Computed values

crystal & case & method & remark & orientationally averaged ε$_{∞}$ \\
\hline
dual cation-doped m-Hf$_{0.5}$Zr$_{0.5}$O$_{2}$ (P21/c) with Gd on 12.5% and Si on 6.25% of cation sites and charge-compensating vacancies on 3.12% of O sites & stress-free, Hf$_{13}$Zr$_{13}$Gd$_{4}$Si$_{2}$O$_{62}$ SQS supercell, one configuration & HSE06 & not checked against measurements & 4.16 \\
monoclinic Hf$_{0.5}$Zr$_{0.5}$O$_{2}$, space group P21/c, with Mg on 3.12% and Ta on 6.25% of cation sites & stress-free, Zr$_{15}$Hf$_{14}$Ta$_{2}$MgO$_{64}$ SQS supercell, one configuration & LDA & not checked against measurements & 5.17 \\
tetragonal (P42/nmc) ZrO2 with Sc on 12.5% of the cation sites and compensating vacancies on 3.12% of the O sites & clamped to the polar phase's (001) plane at +2% biaxial strain, in its own lowest orientation, one quasi-random Zr28Sc4O62 cell & LDA & not checked against measurements; the tetragonal cell is distorted, and is tetragonal only on average & 5.14 \\
HfO$_{2}$ in the tetragonal P42/nmc structure with Y replacing 3.12% of the cations and H replacing 1.56% of the anions & stress-free, Hf$_{31}$YO$_{63}$H SQS supercell, one configuration & LDA & not checked against measurements & 5.21 \\
Ti-doped t-Hf$_{0.75}$Zr$_{0.25}$O$_{2}$ (P42/nmc, 6.25% Ti on cation sites) & stress-free, Hf$_{23}$Zr$_{7}$Ti$_{2}$O$_{64}$ SQS supercell, one configuration & r2SCAN+rVV10 & not checked against measurements; the tetragonal cell is distorted, and is tetragonal only on average; the cell is held, and may deform if free & 4.90 \\
tetragonal (P42/nmc) HfO$_{2}$:La with La at a cation-site fraction of 6.25% and compensating V_O at an O-site fraction of 1.56% & film constrained in plane to the (111) net of the polar phase, biaxially strained by +3%, own lowest-energy orientation, alloy modeled by one Hf$_{30}$La$_{2}$O$_{63}$ SQS & LDA & not checked against measurements; the tetragonal cell is distorted, and is tetragonal only on average & 5.08 \\
tetragonal HfO$_{2}$:Ba,Mo (P42/nmc, 3.12% Ba and 3.12% Mo relative to all cations) & stress-free, Hf$_{30}$BaMoO$_{64}$ SQS supercell, one configuration & LDA & not checked against measurements; the tetragonal cell is distorted, and is tetragonal only on average & 5.26 \\
tetragonal (P42/nmc) ZrO2 with Ca on 3.12% of the cation sites and W on 3.12% of the cation sites & stress-free, one quasi-random Zr30CaWO64 cell & HSE06 & not checked against measurements & 4.69 \\